Simulation summary

crystal & space group & system & theory & remark & result \\
\hline
Y5ZrN6 & C2/m & - & r2SCAN meta-GGA & - & formation energy -1.98 eV/atom \\
NiO2 & R-3m & - & r2SCAN+U & without LO-TO splitting & highest zone-center phonon frequency 691 cm-1 \\
GdLuI$_6$ (gadolinium lutetium iodide) & R3, rhombohedral & - & r2SCAN+rVV10 & - & volume 41.7 Å³/atom \\
ScB12 & Fm-3m & face: (1 0 0) & a learned potential, on slabs that it relaxed and DFT didn't & - & mean surface energy of the equilibrium shape, from slabs that a learned potential relaxed and DFT didn't 3.08 J/m²; share of the equilibrium shape on its main form of face, from slabs that a learned potential relaxed and DFT didn't 39 %; flatness of the equilibrium shape, from slabs that a learned potential relaxed and DFT didn't 1; elongation of the equilibrium shape, from slabs that a learned potential relaxed and DFT didn't 1; sphericity of the equilibrium shape, from slabs that a learned potential relaxed and DFT didn't 0.97; share of the equilibrium shape on {100}, from slabs that a learned potential relaxed and DFT didn't 0.00 % \\